Calculated properties

- aqueous H3PO4 etching step that cleaves the Sb-O bond of Sb(OH)2-OSb(OH)2, a cluster representing the native oxide of an III-V compound of Sb, plus 3 explicit H2O, etchant conc. 1 M, proceeding associatively: ωB97M-V/SMD//B3LYP-D4 (remark: this method missed its lab check) E_elec(RC) rel. to isolated reactants -67.6 kJ/mol
- the aqueous cleavage of the Si-N bond of Si(NH2)2F-NHSiH3 (a cluster model of silicon nitride) by OH⁻, 6 further explicit waters, etchant at 1 mol/L, associative path: ωB97M-V/SMD//B3LYP-D4 (remark: this method missed its lab check) E_elec(RC) rel. to isolated reactants -34.1 kJ/mol, electronic energy of the first transition state (Si–O bond formation with hydrogen transfer) with respect to the isolated reactants -20.6 kJ/mol, E_el(INT1, adduct) − E_el(separated reactants) -88.0 kJ/mol, E_el(TS2, H transfer) − E_el(separated reactants) -47.2 kJ/mol, ΔE_elec of INT2 (adduct) vs. separated reactants -54.5 kJ/mol, ΔE_el(TS3, Si–N cleavage + H transfer) vs. separated reactants -51.9 kJ/mol
- the aqueous cleavage of the Si-N bond of Si(OH)3-NH2 (a cluster model of silicon nitride) by HF2⁻, 1 further explicit water, etchant at 1 mol/L, associative path: ωB97M-V/SMD//B3LYP-D4 (remark: this method missed its lab check; with so few waters the separated reactants lie too high, so the etchant seems too reactive) E_elec(RC) rel. to isolated reactants -53.9 kJ/mol, electronic energy of the first transition state (Si–F bond formation with hydrogen transfer) with respect to the isolated reactants -17.2 kJ/mol, E_el(INT1, adduct) − E_el(separated reactants) -44.0 kJ/mol, electronic energy of the second saddle point (2 H transferred) relative to the separated-reactant asymptote -20.5 kJ/mol, ΔE_elec of INT2 (adduct) vs. separated reactants -95.6 kJ/mol, TS3 electronic energy (Si-N bond breaks, vs. free reactants) -83.1 kJ/mol
- cleavage of the Si–H bond in the silicon cluster model SiH(SiH3)2–H by HF in aqueous solution, plus 4 explicit H2O, etchant conc. 1 M, proceeding associatively: ωB97M-V/SMD//B3LYP-D4 (remark: this method missed its lab check) E_elec(RC) rel. to isolated reactants -21.5 kJ/mol, electronic energy of the adduct intermediate relative to the separated reactants 22.1 kJ/mol, electronic energy of the second transition state relative to the separated reactants (Si-H breaks and 2 H transfers) 41.1 kJ/mol, electronic energy of the exit-channel complex relative to the separated-reactant asymptote -67.8 kJ/mol